Simulation summary

1. tetragonal ScIn (P4/mmm, No. 123): r²SCAN lattice constant a 3.240 Å, lattice constant c 4.247 Å, density 5.952 g/cm³, mean distance to the nearest neighbour 3.124 Å, mean distance from Sc to its 12 nearest neighbours 3.162 Å
2. rhombohedral LaYPS (R3m, No. 160): r²SCAN lattice constant a 4.088 Å, lattice constant c 20.17 Å, density 4.963 g/cm³, mean distance to the nearest neighbour 2.852 Å
3. monoclinic ordered LiGaSe1.5Te0.5 (C2, No. 5): r²SCAN lattice constant a 12.49 Å, lattice constant b 5.940 Å, lattice constant c 6.062 Å, density 4.317 g/cm³, mean distance to the nearest neighbour 2.475 Å, β of the conventional cell 117.6 °
4. Cs3K2AgSb2 (R-3m): r²SCAN lattice constant a 6.268 Å, lattice constant c 29.52 Å, density 4.109 g/cm³, mean distance to the nearest neighbour 3.337 Å
5. tetragonal MgAuZn2Se4 (I-42m, No. 121), +1.2% equibiaxial strain in (001): r²SCAN lattice constant a 5.698 Å, lattice constant c 12.05 Å, density 5.672 g/cm³, mean distance to the nearest neighbour 2.485 Å, shortest distance from Zn to its first shell of neighbours 2.455 Å, longest distance from Zn to its first shell of neighbours 2.455 Å
6. orthorhombic ordered AlAs0.2Sb0.8 (Imm2, No. 44), at 0.5 gigapascals: r²SCAN lattice constant a 4.291 Å, lattice constant b 21.46 Å, lattice constant c 6.054 Å, density 4.152 g/cm³, mean distance to the nearest neighbour 2.586 Å, shortest distance from Sb to its first shell of neighbours 2.650 Å
7. rhombohedral Sc4Al3N7 (R3m, No. 160): GGA-PBEsol lattice constant a 3.045 Å, lattice constant c 51.97 Å, density 4.283 g/cm³, mean distance to the nearest neighbour 2.134 Å
8. tetragonal ordered Sn0.5Si0.5O2 (I-4, No. 82), at 2.5 gigapascals: r²SCAN lattice constant a 4.975 Å, density 3.660 g/cm³, mean distance to the nearest neighbour 1.675 Å, shortest distance from Si to its first shell of neighbours 1.623 Å, longest distance from Si to its first shell of neighbours 1.623 Å, change in volume -10.83 %